r2SCAN+rVV10 gives a (20$\bar{1}$)-oriented surface of Ba$_4$TiBi$_4$ intermetallic in C2/c a specific surface energy of 0.56 J/m^2.
r2SCAN+rVV10 predicts that a (10$\bar{1}$4)-oriented surface of Pb$_2$(BF$_4$)F$_3$ in R$\bar{3}$m (remark: perhaps lowered by a distortion) has a specific surface energy of 0.13 J/m^2.
r2SCAN predicts that the (510) surface of Zr3Si in P42/n has a specific surface energy of 1.94 J/m^2.
r2SCAN gives the (0001) surface of Lu2Zr3C2O4 in P-3m1 a specific surface energy of 0.54 J/m^2.
r2SCAN+rVV10 gives a (100)-oriented surface of TlAgCdTe$_2$ (thallium silver cadmium telluride) in Pnma a specific surface energy of 0.35 J/m^2.
r2SCAN predicts that a (110)-oriented surface of ordered LiCuHg$_{0.5}$Zn$_{0.5}$SnS$_4$ in P$\bar{4}$ (remark: may be polar) has a specific surface energy of 0.58 J/m^2.
r2SCAN+rVV10 predicts that a (11$\bar{2}$0)-oriented surface of CuAlS$_2$ (copper aluminum sulfide) in P3m1 has a specific surface energy of 0.59 J/m^2.
r2SCAN+rVV10 predicts that a (01$\bar{1}$5)-oriented surface of ordered Na$_{0.5}$Li$_{0.5}$ScTe$_2$ in R$\bar{3}$m has a specific surface energy of 0.50 J/m^2.
r2SCAN+rVV10 predicts that the (101) facet of HfSc₂₂EuTe₁₂S₂₄ in Pmm2, #25 has a specific surface energy of 0.60 J/m^2.
r2SCAN+rVV10 gives a (001)-oriented surface of CaSnTe$_2$ (calcium tin telluride) in P4/nmm a specific surface energy of 0.33 J/m^2.
r2SCAN+U predicts that the (211) surface of Cu3Ge2Ta2O12 in Pn-3 (remark: may be polar) has a specific surface energy of 1.54 J/m^2.
r2SCAN predicts that a (010)-oriented surface of Ag$_2$ScAlHf$_2$Se$_8$ in P222$_1$ has a specific surface energy of 0.47 J/m^2.
r2SCAN predicts that a (110)-oriented surface of LaNi$_2$B$_2$C in I4/mmm (no spin) has a specific surface energy of 1.48 J/m^2.
r2SCAN gives a (111)-oriented surface of chalcopyrite BeSnAs$_2$ (remark: may be polar) a specific surface energy of 0.93 J/m^2.
r2SCAN predicts that a (101)-oriented surface of TaW$_2$Mo intermetallic in P1 has a specific surface energy of 3.61 J/m^2.
r2SCAN gives a (101)-oriented surface of Ti$_5$Re$_3$OsPd intermetallic in P4/mmm a specific surface energy of 2.95 J/m^2.
r2SCAN+rVV10 gives a (011)-oriented surface of Cs$_2$ZrSnTe$_4$ (cesium zirconium tin telluride) in P2/c a specific surface energy of 0.31 J/m^2.
r2SCAN predicts that the (113) surface of Ac2Pd6Si in P4mm has a specific surface energy of 1.10 J/m^2.
r2SCAN+U gives a (10$\bar{1}$)-oriented surface of MgMnMo$_2$O$_8$ (magnesium manganese molybdenum oxide) in C2/m a specific surface energy of 0.44 J/m^2.
r2SCAN+rVV10 predicts that a (01$\bar{1}$1)-oriented surface of Y$_6$C$_5$ (yttrium carbide) in P$\bar{3}$m1 has a specific surface energy of 1.21 J/m^2.
r2SCAN+rVV10 gives a (110)-oriented surface of PtTlPb intermetallic in P4/mbm a specific surface energy of 0.65 J/m^2.
r2SCAN+rVV10 gives a (310)-oriented surface of Tl$_2$HfO$_3$ (thallium hafnium oxide) in Cmcm a specific surface energy of 0.37 J/m^2.
r2SCAN+rVV10 gives the (01-12) surface of SnI2 in P-3m1 a specific surface energy of 0.18 J/m^2.
r2SCAN gives a (010)-oriented surface of LaCu$_3$Al$_2$ intermetallic in Cmmm a specific surface energy of 1.38 J/m^2.